Relaxed structures from a DFT study of the reaction N-H* + ZrCp(NMe2)3 → N-Zr(NMe2)3* + CpH (first ligand exchange) on β-Si3N4(0001) with 6.0 NH2 and 6.0 NH per nm²

They can include metastable forms, forms that only their symmetry keeps from distorting, and reference structures, such as a clean host or a free molecule. Many lattices were held, and may come from another functional. Learned potentials proposed many of the starting structures, and made any amorphous part.

A slab (6 C, 62 H, 72 N, 45 Si and 1 Zr atoms), relaxed in r2SCAN+rVV10 with the first 60 atoms held:
186
Lattice="13.1581 0 0 -6.5791 11.3953 0 0 0 30" pbc="T T F"
H 10.907 0.976 6
H 6.859 1.361 6
H 1.971 1.461 6
H 4.328 4.775 6
H 0.28 5.159 6
H 8.55 5.26 6
H -2.251 8.573 6
H 6.859 8.958 6
H 1.971 9.058 6
H 4.546 1.866 6.36
H -0.657 2.727 6.36
H 9.269 3.005 6.359
H -2.033 5.664 6.36
H 5.922 6.525 6.36
H 2.689 6.803 6.359
H 4.546 9.463 6.36
H -0.657 10.323 6.36
H -3.89 10.602 6.359
N 8.772 0 7.197
Si 10.487 0.212 7.197
Si 7.731 1.379 7.197
Si 1.52 2.207 7.197
N -0.203 2.392 7.197
N 4.609 2.426 7.197
N 8.752 2.779 7.197
N 2.193 3.798 7.197
Si 3.908 4.011 7.197
Si 1.152 5.177 7.197
Si 8.099 6.006 7.197
N -1.97 6.225 7.197
N 6.376 6.191 7.197
N 2.173 6.577 7.197
N -4.386 7.597 7.197
Si -2.672 7.809 7.197
Si 7.731 8.975 7.197
Si 1.52 9.804 7.197
N -0.203 9.989 7.197
N 4.609 10.023 7.197
N -4.406 10.375 7.197
N 4.386 0 8.649
N 10.985 1.02 8.649
N 1.97 1.372 8.649
N 6.783 1.406 8.649
Si 5.059 1.591 8.649
Si -1.152 2.42 8.649
Si 9.251 3.586 8.649
N -2.193 3.799 8.649
N 4.406 4.818 8.649
N 0.203 5.205 8.649
N 8.549 5.171 8.649
Si -1.52 5.389 8.649
Si 5.427 6.218 8.649
Si 2.672 7.384 8.649
N 4.386 7.597 8.649
N -2.173 8.617 8.649
N 1.97 8.969 8.649
N 6.782 9.003 8.649
Si 5.059 9.188 8.649
Si -1.152 10.017 8.649
Si -3.908 11.183 8.649
Si 10.492 0.197 10.098
Si 7.741 1.388 10.099
Si 1.507 2.212 10.092
N -0.218 2.388 10.09
N 4.614 2.414 10.097
N 8.757 2.795 10.095
N 2.192 3.8 10.131
Si 3.912 4.003 10.1
Si 1.158 5.193 10.105
Si 8.085 6.009 10.101
N -1.959 6.211 10.097
N 6.36 6.192 10.093
N 2.181 6.593 10.096
N -4.386 7.599 10.128
Si -2.664 7.796 10.103
Si 7.738 8.988 10.103
Si 1.507 9.803 10.102
N -0.218 9.986 10.094
N 4.62 10.01 10.095
N -4.398 10.391 10.097
N 2.193 11.393 10.123
N 10.981 1.004 11.549
N 1.969 1.382 11.544
Si 5.079 1.578 11.548
Si -1.173 2.405 11.542
N 4.401 4.811 11.549
N 6.798 1.405 11.553
Si 9.245 3.61 11.554
N -2.193 3.8 11.648
N 0.22 5.213 11.558
N 8.535 5.183 11.556
Si -1.497 5.387 11.562
Si 5.416 6.212 11.555
Si 2.665 7.4 11.562
N -2.17 8.599 11.557
N 1.953 8.975 11.556
N 6.799 9.025 11.56
Si 5.077 9.188 11.56
Si -1.16 9.998 11.554
Si -3.907 11.196 11.558
N -2.189 11.388 11.645
N 4.386 7.601 11.652
N -0.163 2.398 12.917
N 4.573 2.458 12.92
N 8.742 2.738 12.936
N 6.428 6.231 12.931
N -2.003 6.255 12.945
N 2.162 6.531 12.945
N -0.155 10.01 12.937
N 4.569 10.059 12.939
Si 10.479 0.235 13.02
Si 7.732 1.365 13.01
Si 1.528 2.23 12.974
Si 3.92 4.034 13.02
Si 1.125 5.174 13.049
Si 8.123 6.02 13.019
Si -2.673 7.824 13.025
Si 7.726 8.974 13.027
Si 1.541 9.803 13.022
N -4.413 10.351 12.955
N 8.77 -0.001 13.173
N 2.209 3.802 13.193
N -4.381 7.612 13.18
H 9.505 2.68 13.615
H -0.513 3.071 13.601
H -2.399 5.625 13.644
H 2.906 6.494 13.644
H 6.088 6.911 13.613
H 4.153 9.427 13.626
H -3.661 10.298 13.643
H -0.537 10.63 13.647
H 4.703 1.925 13.77
N 10.868 1.146 14.423
N 6.746 1.352 14.449
N 4.375 4.9 14.425
N 8.688 5.191 14.425
N -2.235 8.729 14.436
N 6.724 8.896 14.43
N 2.105 8.984 14.429
N 0.269 4.969 14.497
H 5.346 5.167 14.515
N 1.823 1.536 14.559
H 8.397 4.233 14.561
H 1.809 8.031 14.587
H -1.244 8.857 14.597
H 6.048 9.634 14.574
H 1.347 0.644 14.682
H 11.804 1.432 14.68
H 6.394 2.254 14.748
H -0.479 5.619 14.705
H 2.806 1.369 14.753
H 7.212 0.911 15.234
H 10.329 0.902 15.243
H 4.011 4.473 15.274
H 8.635 5.721 15.285
H -2.685 8.39 15.279
H 7.203 8.657 15.289
H 2.103 9.521 15.285
Zr 1.154 3.664 15.95
H 0.478 6.887 16.119
H 4.687 1.989 16.557
N -0.318 2.396 16.699
H -1.743 3.944 16.705
H 3.091 1.237 16.769
H 10.724 2.32 16.834
H 12.278 0.354 16.852
N 3.067 3.354 16.862
H 0.861 0.672 16.96
C 3.715 2.077 17.085
C -1.583 2.952 17.138
C -0.124 1.067 17.23
H 4.877 4.429 17.205
C 0.486 6.597 17.172
N 0.764 5.191 17.317
H 3.379 5.367 17.395
C 3.827 4.383 17.551
H -0.491 6.872 17.613
H 1.242 7.219 17.687
H 3.932 1.923 18.155
H -1.63 3.048 18.235
H -0.193 1.05 18.331
H 3.869 4.191 18.635
C 0.787 4.837 18.722
H 0.997 3.771 18.855
H -0.177 5.056 19.211
H 1.559 5.399 19.274

A slab (6 C, 62 H, 72 N, 45 Si and 1 Zr atoms), relaxed in r2SCAN+rVV10 with the first 60 atoms held:
186
Lattice="13.1581 0 0 -6.5791 11.3953 0 0 0 30" pbc="T T F"
H 10.907 0.976 6
H 6.859 1.361 6
H 1.971 1.461 6
H 4.328 4.775 6
H 0.28 5.159 6
H 8.55 5.26 6
H -2.251 8.573 6
H 6.859 8.958 6
H 1.971 9.058 6
H 4.546 1.866 6.36
H -0.657 2.727 6.36
H 9.269 3.005 6.359
H -2.033 5.664 6.36
H 5.922 6.525 6.36
H 2.689 6.803 6.359
H 4.546 9.463 6.36
H -0.657 10.323 6.36
H -3.89 10.602 6.359
N 8.772 0 7.197
Si 10.487 0.212 7.197
Si 7.731 1.379 7.197
Si 1.52 2.207 7.197
N -0.203 2.392 7.197
N 4.609 2.426 7.197
N 8.752 2.779 7.197
N 2.193 3.798 7.197
Si 3.908 4.011 7.197
Si 1.152 5.177 7.197
Si 8.099 6.006 7.197
N -1.97 6.225 7.197
N 6.376 6.191 7.197
N 2.173 6.577 7.197
N -4.386 7.597 7.197
Si -2.672 7.809 7.197
Si 7.731 8.975 7.197
Si 1.52 9.804 7.197
N -0.203 9.989 7.197
N 4.609 10.023 7.197
N -4.406 10.375 7.197
N 4.386 0 8.649
N 10.985 1.02 8.649
N 1.97 1.372 8.649
N 6.783 1.406 8.649
Si 5.059 1.591 8.649
Si -1.152 2.42 8.649
Si 9.251 3.586 8.649
N -2.193 3.799 8.649
N 4.406 4.818 8.649
N 0.203 5.205 8.649
N 8.549 5.171 8.649
Si -1.52 5.389 8.649
Si 5.427 6.218 8.649
Si 2.672 7.384 8.649
N 4.386 7.597 8.649
N -2.173 8.617 8.649
N 1.97 8.969 8.649
N 6.782 9.003 8.649
Si 5.059 9.188 8.649
Si -1.152 10.017 8.649
Si -3.908 11.183 8.649
N 8.77 0.001 10.125
Si 10.491 0.206 10.103
Si 7.739 1.392 10.097
Si 1.506 2.207 10.104
N -0.219 2.389 10.098
N 4.62 2.41 10.098
N 8.756 2.796 10.093
N 2.193 3.797 10.125
Si 3.913 3.997 10.102
Si 1.159 5.185 10.102
Si 8.085 6.008 10.1
N -1.959 6.213 10.095
N 6.36 6.188 10.095
N 2.183 6.586 10.091
N -4.386 7.596 10.121
Si -2.667 7.795 10.099
Si 7.741 8.986 10.101
Si 1.508 9.809 10.087
N -0.219 9.985 10.101
N 4.616 10.012 10.097
N -4.397 10.391 10.097
N 10.958 1.024 11.548
N 6.796 1.402 11.549
Si 9.254 3.611 11.549
N 1.974 8.974 11.526
N 1.96 1.381 11.557
Si 5.078 1.587 11.563
Si -1.166 2.405 11.561
N -2.188 3.804 11.648
N 4.405 4.801 11.556
N 0.218 5.216 11.556
N 8.535 5.181 11.553
Si -1.499 5.389 11.557
Si 5.416 6.201 11.556
Si 2.673 7.39 11.551
N -2.183 8.6 11.555
N 6.799 9.001 11.554
Si 5.081 9.185 11.553
Si -1.167 9.993 11.56
Si -3.911 11.202 11.56
N 4.39 7.595 11.654
N -2.187 11.39 11.667
N -0.166 2.379 12.946
N 4.586 2.461 12.945
N 8.746 2.746 12.925
N 6.422 6.205 12.938
N -2.007 6.259 12.939
N 2.164 6.531 12.937
N -0.147 9.94 12.946
N 4.594 10.087 12.915
N -4.419 10.331 12.939
Si 10.506 0.265 13.049
Si 7.735 1.385 13.002
Si 1.532 2.203 13.028
Si 3.896 4.023 13.022
Si 1.14 5.16 13.024
Si 8.119 6.001 13.022
Si -2.689 7.822 13.02
Si 7.725 8.962 13.018
Si 1.55 9.798 12.969
N 2.19 3.796 13.175
N 8.764 7.595 13.175
N 2.181 11.386 13.169
H 9.488 2.671 13.626
H -2.414 5.623 13.626
H 2.91 6.483 13.633
H 6.05 6.842 13.64
H -3.68 10.318 13.642
H 4.216 1.837 13.662
H -0.54 2.984 13.677
H -0.575 10.412 13.735
H 4.737 9.586 13.783
N 2.112 1.386 14.437
N 4.325 4.934 14.429
N 0.148 5.09 14.432
N 8.688 5.184 14.427
N -2.266 8.717 14.44
N 6.977 1.456 14.54
H 3.006 8.717 14.452
N 6.743 8.927 14.451
N 2.057 9.078 14.477
H 1.759 0.456 14.612
N 10.654 0.979 14.561
H 8.412 4.228 14.598
H 5.309 5.103 14.592
H -0.524 5.828 14.589
H 6.428 2.283 14.739
H 1.475 8.288 14.74
H -1.293 8.781 14.704
H 6.345 9.799 14.779
H 11.548 1.301 14.911
H 6.534 0.642 14.956
H 7.186 8.458 15.231
H 2.078 1.946 15.28
H 3.865 4.631 15.278
H 0.62 4.826 15.286
H 8.717 5.722 15.282
H -2.824 8.479 15.251
Zr 2.524 11.311 15.792
H 9.942 3.006 15.933
H 0.686 8.655 16.547
H 4.589 7.994 16.601
H 2.823 8.164 16.691
N 3.875 9.992 16.703
N 0.59 10.768 16.653
H -0.939 9.303 16.856
H 5.27 0.29 16.975
C 9.713 2.814 16.983
C 3.765 8.591 17.039
H 5.98 10 16.982
H 11.773 0.199 17.065
C 0.139 9.453 17.054
H 6.685 1.361 17.159
N 9.364 1.431 17.187
C 6.321 0.344 17.323
H 8.898 3.496 17.291
C 5.072 10.538 17.313
H 10.599 3.102 17.579
H 3.808 8.433 18.13
H 0.269 9.287 18.14
H 6.291 0.174 18.413
H 5.047 10.452 18.413
C 9.188 1.152 18.597
H 8.913 0.104 18.753
H 8.398 1.777 19.047
H 10.114 1.349 19.164

A slab (6 C, 62 H, 72 N, 45 Si and 1 Zr atoms), relaxed in r2SCAN+rVV10 with the first 60 atoms held:
186
Lattice="13.1581 0 0 -6.5791 11.3953 0 0 0 30" pbc="T T F"
H 10.907 0.976 6
H 6.859 1.361 6
H 1.971 1.461 6
H 4.328 4.775 6
H 0.28 5.159 6
H 8.55 5.26 6
H -2.251 8.573 6
H 6.859 8.958 6
H 1.971 9.058 6
H 4.546 1.866 6.36
H -0.657 2.727 6.36
H 9.269 3.005 6.359
H -2.033 5.664 6.36
H 5.922 6.525 6.36
H 2.689 6.803 6.359
H 4.546 9.463 6.36
H -0.657 10.323 6.36
H -3.89 10.602 6.359
N 8.772 0 7.197
Si 10.487 0.212 7.197
Si 7.731 1.379 7.197
Si 1.52 2.207 7.197
N -0.203 2.392 7.197
N 4.609 2.426 7.197
N 8.752 2.779 7.197
N 2.193 3.798 7.197
Si 3.908 4.011 7.197
Si 1.152 5.177 7.197
Si 8.099 6.006 7.197
N -1.97 6.225 7.197
N 6.376 6.191 7.197
N 2.173 6.577 7.197
N -4.386 7.597 7.197
Si -2.672 7.809 7.197
Si 7.731 8.975 7.197
Si 1.52 9.804 7.197
N -0.203 9.989 7.197
N 4.609 10.023 7.197
N -4.406 10.375 7.197
N 4.386 0 8.649
N 10.985 1.02 8.649
N 1.97 1.372 8.649
N 6.783 1.406 8.649
Si 5.059 1.591 8.649
Si -1.152 2.42 8.649
Si 9.251 3.586 8.649
N -2.193 3.799 8.649
N 4.406 4.818 8.649
N 0.203 5.205 8.649
N 8.549 5.171 8.649
Si -1.52 5.389 8.649
Si 5.427 6.218 8.649
Si 2.672 7.384 8.649
N 4.386 7.597 8.649
N -2.173 8.617 8.649
N 1.97 8.969 8.649
N 6.782 9.003 8.649
Si 5.059 9.188 8.649
Si -1.152 10.017 8.649
Si -3.908 11.183 8.649
N 8.768 0.001 10.132
Si 10.488 0.205 10.1
Si 7.738 1.394 10.098
Si 1.505 2.206 10.103
N -0.22 2.39 10.097
N 4.615 2.41 10.093
N 8.759 2.794 10.093
N 2.19 3.798 10.127
Si 3.91 3.996 10.099
Si 1.156 5.188 10.103
Si 8.087 6.007 10.101
N -1.961 6.212 10.094
N 6.361 6.187 10.094
N 2.176 6.593 10.095
N -4.382 7.596 10.127
Si -2.662 7.797 10.103
Si 7.743 8.985 10.099
Si 1.506 9.807 10.096
N -0.219 9.983 10.101
N 4.612 10.012 10.093
N -4.396 10.39 10.096
N 10.962 1.023 11.544
N 6.796 1.418 11.545
N 1.97 8.981 11.547
N 6.797 8.998 11.55
Si 5.077 9.175 11.54
N 1.954 1.378 11.558
Si 5.075 1.587 11.557
Si -1.167 2.408 11.558
Si 9.249 3.603 11.555
N -2.193 3.802 11.65
N 4.399 4.803 11.551
N 0.212 5.22 11.556
N 8.53 5.174 11.554
Si -1.506 5.387 11.557
Si 5.414 6.198 11.552
Si 2.668 7.395 11.556
N 4.387 7.589 11.646
N -2.167 8.596 11.562
Si -1.156 9.995 11.571
Si -3.909 11.201 11.559
N -2.184 11.388 11.662
N -0.171 2.389 12.946
N 4.546 2.462 12.922
N 8.745 2.734 12.935
N 6.417 6.202 12.936
N -2.019 6.251 12.94
N 2.161 6.534 12.943
N 4.572 10.067 12.897
N -4.415 10.325 12.937
Si 10.508 0.253 13.032
Si 7.705 1.384 13.02
Si 1.528 2.206 13.025
Si 3.88 4.029 13.012
Si 1.13 5.167 13.026
Si 8.113 5.996 13.021
Si -2.691 7.819 13.023
Si 7.726 8.958 13.01
Si 1.558 9.819 12.998
N -0.142 9.982 12.969
N 8.771 0.016 13.212
N 2.176 3.803 13.178
N 8.762 7.588 13.174
H 4.155 1.829 13.62
H 9.481 2.694 13.641
H -2.43 5.613 13.623
H 2.91 6.474 13.633
H 6.043 6.837 13.638
H -3.665 10.281 13.628
H -0.474 10.695 13.624
H -0.531 3.019 13.662
H 4.775 9.582 13.763
N 6.69 1.317 14.383
N 2.109 1.386 14.43
N 4.322 4.931 14.424
N 0.134 5.096 14.433
N 8.674 5.174 14.431
N -2.275 8.728 14.426
H 3.023 8.679 14.427
N 6.739 8.923 14.44
N 2.092 9.083 14.507
H 1.794 0.438 14.582
N 10.792 0.907 14.559
H 6.027 2.055 14.56
H 8.357 4.23 14.601
H 5.31 5.082 14.58
H -0.538 5.837 14.582
H -1.307 8.966 14.585
H 11.719 1.23 14.811
H 1.5 8.304 14.781
H 6.363 9.799 14.784
H 6.986 0.803 15.216
H 7.183 8.44 15.211
H 2.062 1.928 15.283
H 3.869 4.612 15.271
H 0.614 4.849 15.288
H 8.683 5.721 15.282
H -2.735 8.452 15.283
Zr 2.918 11.217 15.929
H 10.537 2.901 16.014
H 0.405 9.209 16.347
H -0.956 10.352 16.357
H 4.256 7.608 16.818
N 4.083 9.724 16.79
C 0.007 10.098 16.84
N 0.943 11.204 16.792
H 2.596 8.235 16.897
H 5.759 10.977 17.012
H 5.948 1.207 17.105
C 10.472 2.664 17.078
H 6.117 9.236 17.12
C 3.624 8.421 17.22
N 10.054 1.297 17.28
C 5.378 10.016 17.369
C 6.933 0.92 17.52
H 7.583 1.797 17.483
H 11.459 2.861 17.536
H 9.768 3.377 17.545
H -0.231 9.819 17.881
H 3.642 8.33 18.319
H 5.333 10.064 18.47
H 6.759 0.661 18.577
C 9.969 1.005 18.697
H 3.057 11.372 18.866
H 10.946 1.135 19.193
H 9.259 1.674 19.213

A slab (6 C, 62 H, 72 N, 45 Si and 1 Zr atoms), relaxed in r2SCAN+rVV10 with the first 60 atoms held:
186
Lattice="13.1581 0 0 -6.5791 11.3953 0 0 0 30" pbc="T T F"
H 10.907 0.976 6
H 6.859 1.361 6
H 1.971 1.461 6
H 4.328 4.775 6
H 0.28 5.159 6
H 8.55 5.26 6
H -2.251 8.573 6
H 6.859 8.958 6
H 1.971 9.058 6
H 4.546 1.866 6.36
H -0.657 2.727 6.36
H 9.268 3.005 6.359
H -2.033 5.664 6.36
H 5.922 6.525 6.36
H 2.69 6.803 6.359
H 4.546 9.463 6.36
H -0.657 10.323 6.36
H -3.89 10.602 6.359
N 8.772 0 7.197
Si 10.487 0.212 7.197
Si 7.731 1.378 7.197
Si 1.52 2.207 7.197
N -0.203 2.392 7.197
N 4.609 2.426 7.197
N 8.752 2.779 7.197
N 2.193 3.798 7.197
Si 3.908 4.011 7.197
Si 1.152 5.177 7.197
Si 8.099 6.006 7.197
N -1.97 6.225 7.197
N 6.376 6.19 7.197
N 2.173 6.577 7.197
N -4.386 7.597 7.197
Si -2.672 7.809 7.197
Si 7.731 8.975 7.197
Si 1.52 9.804 7.197
N -0.203 9.989 7.197
N 4.609 10.023 7.197
N -4.406 10.375 7.197
N 4.386 0 8.649
N 10.985 1.02 8.649
N 1.97 1.372 8.649
N 6.782 1.406 8.649
Si 5.059 1.591 8.649
Si -1.152 2.42 8.649
Si 9.251 3.586 8.649
N -2.193 3.798 8.649
N 4.406 4.818 8.649
N 0.203 5.205 8.649
N 8.549 5.171 8.649
Si -1.52 5.39 8.649
Si 5.427 6.218 8.649
Si 2.672 7.384 8.649
N 4.386 7.597 8.649
N -2.173 8.617 8.649
N 1.97 8.969 8.649
N 6.782 9.003 8.649
Si 5.059 9.188 8.649
Si -1.152 10.017 8.649
Si -3.908 11.183 8.649
Si 10.491 0.197 10.098
Si 7.741 1.388 10.1
Si 1.507 2.212 10.093
N -0.218 2.388 10.09
N 4.614 2.413 10.098
N 8.757 2.794 10.095
N 2.192 3.8 10.13
Si 3.912 4.003 10.101
Si 1.157 5.193 10.106
Si 8.085 6.01 10.101
N -1.96 6.211 10.097
N 6.36 6.192 10.094
N 2.181 6.593 10.097
N -4.386 7.599 10.128
Si -2.664 7.796 10.103
Si 7.738 8.989 10.104
Si 1.507 9.803 10.102
N -0.218 9.986 10.094
N 4.619 10.009 10.095
N -4.399 10.392 10.098
N 2.193 11.393 10.124
N 10.981 1.004 11.549
N 1.966 1.382 11.546
Si 5.079 1.578 11.548
Si -1.174 2.406 11.541
N 4.403 4.811 11.549
N 6.798 1.405 11.554
Si 9.244 3.61 11.554
N -2.194 3.8 11.647
N 0.22 5.214 11.559
N 8.534 5.183 11.556
Si -1.497 5.388 11.563
Si 5.416 6.212 11.556
Si 2.664 7.399 11.564
N -2.17 8.599 11.558
N 1.952 8.975 11.557
N 6.798 9.025 11.561
Si 5.077 9.187 11.56
Si -1.161 9.999 11.554
Si -3.908 11.197 11.559
N -2.189 11.389 11.647
N 4.385 7.601 11.653
N -0.166 2.401 12.916
N 4.575 2.458 12.921
N 8.744 2.737 12.936
N 6.427 6.229 12.933
N -2.003 6.254 12.946
N 2.161 6.532 12.948
N -0.155 10.011 12.937
N 4.568 10.058 12.94
Si 10.479 0.233 13.019
Si 7.733 1.365 13.011
Si 1.525 2.234 12.976
Si 3.921 4.033 13.02
Si 1.127 5.171 13.05
Si 8.122 6.02 13.019
Si -2.673 7.824 13.025
Si 7.725 8.975 13.028
Si 1.54 9.804 13.022
N -4.414 10.352 12.957
N 8.77 0 13.174
N 2.212 3.803 13.179
N -4.381 7.612 13.18
H 9.508 2.677 13.613
H -0.514 3.079 13.597
H -2.407 5.625 13.642
H 2.908 6.49 13.643
H 6.085 6.908 13.616
H 4.151 9.427 13.625
H -3.66 10.298 13.644
H -0.536 10.634 13.646
H 4.702 1.923 13.771
N 10.872 1.144 14.423
N 6.747 1.352 14.449
N 4.368 4.896 14.43
N 8.687 5.191 14.426
N -2.235 8.728 14.436
N 6.724 8.896 14.431
N 2.105 8.984 14.429
N 0.271 4.962 14.501
H 5.339 5.157 14.535
N 1.813 1.549 14.566
H 8.402 4.23 14.555
H 1.812 8.029 14.581
H -1.243 8.859 14.593
H 6.048 9.634 14.575
H 1.341 0.656 14.692
H 11.811 1.425 14.67
H 6.393 2.254 14.745
H -0.488 5.604 14.697
H 2.796 1.387 14.763
H 7.215 0.915 15.235
H 10.343 0.89 15.246
H 3.982 4.481 15.277
H 8.622 5.718 15.287
H -2.679 8.384 15.279
H 7.206 8.661 15.289
H 2.094 9.518 15.288
Zr 1.123 3.67 15.984
H 0.492 6.881 16.122
H 4.722 2.107 16.488
H 3.172 1.269 16.718
N -0.325 2.392 16.749
H 10.717 2.269 16.845
H -1.78 3.909 16.751
H 12.349 0.328 16.879
N 3.049 3.38 16.876
H 0.914 0.716 17.039
C 3.762 2.131 17.041
C -1.608 2.914 17.171
H 4.815 4.521 17.239
C 0.487 6.608 17.179
C -0.094 1.069 17.281
N 0.706 5.192 17.345
H 3.281 5.387 17.474
C 3.772 4.418 17.593
H -0.479 6.926 17.614
H 1.265 7.208 17.688
H 4.015 1.956 18.101
H -1.674 2.992 18.269
H -0.195 1.046 18.379
H 3.833 4.193 18.67
C 0.694 4.853 18.754
H 0.868 3.782 18.9
H -0.27 5.107 19.225
H 1.475 5.396 19.313

A slab (6 C, 62 H, 72 N, 45 Si and 1 Zr atoms), relaxed in r2SCAN+rVV10 with the first 60 atoms held:
186
Lattice="13.1581 0 0 -6.5791 11.3953 0 0 0 30" pbc="T T F"
H 10.907 0.976 6
H 6.859 1.361 6
H 1.971 1.461 6
H 4.328 4.775 6
H 0.28 5.159 6
H 8.55 5.26 6
H -2.251 8.573 6
H 6.859 8.958 6
H 1.971 9.058 6
H 4.546 1.866 6.36
H -0.657 2.727 6.36
H 9.269 3.005 6.359
H -2.033 5.664 6.36
H 5.922 6.525 6.36
H 2.689 6.803 6.359
H 4.546 9.463 6.36
H -0.657 10.323 6.36
H -3.89 10.602 6.359
N 8.772 0 7.197
Si 10.487 0.212 7.197
Si 7.731 1.379 7.197
Si 1.52 2.207 7.197
N -0.203 2.392 7.197
N 4.609 2.426 7.197
N 8.752 2.779 7.197
N 2.193 3.798 7.197
Si 3.908 4.011 7.197
Si 1.152 5.177 7.197
Si 8.099 6.006 7.197
N -1.97 6.225 7.197
N 6.376 6.191 7.197
N 2.173 6.577 7.197
N -4.386 7.597 7.197
Si -2.672 7.809 7.197
Si 7.731 8.975 7.197
Si 1.52 9.804 7.197
N -0.203 9.989 7.197
N 4.609 10.023 7.197
N -4.406 10.375 7.197
N 4.386 0 8.649
N 10.985 1.02 8.649
N 1.97 1.372 8.649
N 6.783 1.406 8.649
Si 5.059 1.591 8.649
Si -1.152 2.42 8.649
Si 9.251 3.586 8.649
N -2.193 3.799 8.649
N 4.406 4.818 8.649
N 0.203 5.205 8.649
N 8.549 5.171 8.649
Si -1.52 5.389 8.649
Si 5.427 6.218 8.649
Si 2.672 7.384 8.649
N 4.386 7.597 8.649
N -2.173 8.617 8.649
N 1.97 8.969 8.649
N 6.782 9.003 8.649
Si 5.059 9.188 8.649
Si -1.152 10.017 8.649
Si -3.908 11.183 8.649
N 8.771 -0.001 10.138
Si 10.493 0.2 10.101
Si 7.738 1.391 10.103
Si 1.504 2.207 10.102
N -0.22 2.39 10.095
N 4.618 2.412 10.094
N 8.759 2.793 10.094
N 2.192 3.798 10.131
Si 3.914 3.998 10.101
Si 1.159 5.19 10.101
Si 8.086 6.007 10.101
N -1.962 6.212 10.094
N 6.361 6.189 10.093
N 2.18 6.592 10.093
N -4.385 7.597 10.131
Si -2.664 7.798 10.102
Si 7.739 8.988 10.102
Si 1.504 9.804 10.103
N -0.22 9.988 10.096
N 4.617 10.01 10.09
N -4.397 10.389 10.094
Si 5.075 9.184 11.549
N 10.984 1.002 11.553
N 1.95 1.374 11.555
N 6.797 1.422 11.56
Si 5.075 1.585 11.555
Si -1.167 2.405 11.556
Si 9.25 3.604 11.552
N -2.191 3.8 11.647
N 4.413 4.799 11.554
N 0.216 5.221 11.555
N 8.531 5.176 11.556
Si -1.504 5.388 11.556
Si 5.415 6.206 11.553
Si 2.67 7.402 11.552
N 4.388 7.596 11.639
N -2.167 8.598 11.559
N 1.95 8.974 11.557
N 6.795 9.017 11.555
Si -1.161 10.002 11.56
Si -3.911 11.198 11.557
N -2.191 11.393 11.65
N -0.158 2.427 12.939
N 4.549 2.449 12.93
N 8.767 2.724 12.933
N -2.021 6.25 12.939
N 6.418 6.221 12.937
N 2.188 6.514 12.93
N -0.154 10.016 12.946
N 4.553 10.047 12.919
N -4.406 10.322 12.938
Si 10.479 0.226 13.026
Si 7.722 1.375 13.026
Si 1.537 2.209 13.018
Si 3.895 4.024 13.015
Si 1.148 5.163 13.014
Si 8.111 6.008 13.018
Si -2.687 7.823 13.021
Si 7.718 8.964 13.022
Si 1.544 9.8 13.027
N 8.763 0.003 13.229
N 2.192 3.798 13.18
N 8.766 7.599 13.183
H 4.134 1.816 13.614
H 9.515 2.7 13.626
H -0.485 3.129 13.605
H -2.445 5.615 13.618
H 2.954 6.455 13.602
H 6.08 6.906 13.615
H 4.155 9.412 13.612
H -3.651 10.281 13.625
H -0.497 10.711 13.611
H 11.913 1.309 14.425
N 2.1 1.376 14.423
N 6.706 1.367 14.418
N 4.341 4.922 14.421
N 0.147 5.102 14.421
N 8.67 5.181 14.429
N -2.244 8.724 14.429
N 2.142 8.941 14.399
N 6.716 8.9 14.43
N 10.932 1.031 14.457
H 6.035 2.122 14.485
H 5.32 5.143 14.544
H -0.528 5.845 14.54
H 1.864 7.975 14.501
H 1.776 0.427 14.561
H 8.371 4.226 14.582
H -1.262 8.919 14.567
H 6.057 9.653 14.585
H 7.158 1.192 15.308
H 2.042 1.911 15.28
H 3.919 4.601 15.283
H 0.646 4.913 15.281
H 8.605 5.726 15.279
H -2.687 8.414 15.285
H 7.207 8.663 15.283
H 2.123 9.431 15.283
H 0.333 10.467 15.729
H -1.39 3.205 15.91
H -2.455 4.581 16.139
Zr 10.072 0.8 16.331
H -0.16 1.348 16.623
C -2.081 3.664 16.623
C 0.524 10.57 16.796
H -6.044 11.122 16.761
N 9.99 2.765 16.955
N 1.766 11.273 17.046
C -0.176 0.433 17.226
H 0.535 9.562 17.243
H -0.333 11.107 17.234
H 8.601 4.309 17.33
N 5.071 11.275 17.295
H -1.503 3.963 17.515
H 5.73 9.302 17.65
C 9.017 3.406 17.808
H 8.18 2.736 18.023
H 4.039 9.614 18.06
C 5.04 10.055 18.067
H 0.219 0.69 18.224
C 8.518 0.045 18.487
H 9.447 0.59 18.727
H 9.454 3.725 18.77
H 7.69 0.616 18.935
H 2.001 10.473 19.008
H 5.335 10.216 19.118
